Calculated properties

| Crystal | Space group | Functional | Magnetic moment increase Δμ/μ under 1% tensile volumetric strain [%] |
|---|---|---|---|
| Pt3Ni2 | No. 83 | r²SCAN | 1.14 |
| Pt7Ni5 | No. 123 | r²SCAN | 1.25 |